Simulation summary

ScSiSe3 (R-3) | HSE06+D3 | lattice constant a 6.473 Å | lattice constant c 20.57 Å | density 4.138 g/cm³ | mean distance to the nearest neighbour 2.364 Å
C10H14O4Pt (P-1), external pressure of 4 GPa | rVV10 (remark: doubtful) | hole mass (harmonic mean over directions) 1.467 m_e